Calculated properties

HSE06+D3 run on hexagonal tungsten sulfoselenide (WSeS) (P-6m2), temperature: 300 finished: lattice thermal conductivity in its best direction at 300 K by the Boltzmann equation in HSE06 = 115.47 W/(m K), mean lattice thermal conductivity with one isotope of each element at 300 K by the Boltzmann equation in HSE06 = 94.76 W/(m K), share of the heat-carrying phonons' scattering that is by four-phonon collisions at 300 K by the Boltzmann equation in HSE06 = 2.9 %, free path beyond which half of the heat is carried at 300 K by the Boltzmann equation in HSE06 = 275.2 nm, lattice thermal conductivity along a at 300 K by the Boltzmann equation in HSE06 = 115.47 W/(m K), lattice thermal conductivity along b at 300 K by the Boltzmann equation in HSE06 = 115.47 W/(m K)
r2SCAN run on Co4Mn19Se14 (P-4m2) finished: net moment = 0.62 μB/atom